| Crystal | Symmetry | System | Theory | Remark | Result |
|---|---|---|---|---|---|
| AgMnO4 | P21/c | (010) surface, 8.3 Å film | HSE12s | - | CBM depth below vacuum 5.79 eV |
| Zn$_{4}$Se$_{5}$O$_{3}$ | P-43m | - | MACE-MPA-0 (machine-learned potential) | - | enthalpy of formation 0.01 eV per atom |
| LaIr$_{4}$B$_{4}$ | P4$_{2}$/n | - | DFT (PBEsol) | - | N(E) within ~0.4 eV of E$_{F}$ 0.323 states/eV per atom |
| HgTlCl | - | thin film exposing the (100) face, about 9 Å thick (on the ordered crystal's own axes), with Br for the outermost Cl | HSE06 hybrid DFT | - | calculated bandgap 1.46 eV |
| niobium (Nb) | P6$_{3}$/mmc | Mo at a substitutional site (16-fold site), 1 in 36 | DFT (PBEsol) | - | substitutional energy 0.84 eV |
| Ga$_{3}$P$_{2}$As | C222 | - | r2SCAN meta-GGA | - | lattice parameter a 5.520 Å; b-axis lattice constant 16.57 Å; unit-cell edge length c 5.526 Å |
| GeSnSiC$_{3}$ | P1 | - | PET-OMat-S (machine-learned potential) | - | Debye temperature Θ$_{D}$ from the average sound velocity 602.3 K |
| Hf$_{2}$Ti$_{4}$In$_{2}$C | I4/mmm | (1 0 1) facet, 19.6 Å film | HSE06 hybrid DFT | - | work function Φ 4.33 eV |
| Sn2GeSi | P-6m2 | neutral Sn vacancy (next to 3 Ge and 1 Sn), 32-atom cell, from the pure elements | DFT-LDA | doubtful: it includes the strain energy of another functional's geometry | formation energy 2.62 eV |
| ordered SrMg$_{0.5}$Zn$_{0.5}$ | R3m | (11-20) facet, 9.5 Å film | DFT (PBEsol) | - | surface energy per unit area 0.55 J m-2 |
| Mn$_{2}$CoAl$_{2}$B$_{2}$ | Cmmm | (1 0 0) facet, 4.3 Å film | r²SCAN+rVV10 | - | net magnetic moment μ 1.05 Bohr magnetons per atom |
| Ta5Pt | C2/m | - | SG4 | doubtful: it includes the strain energy of another functional's geometry | enthalpy of formation -0.26 eV per atom |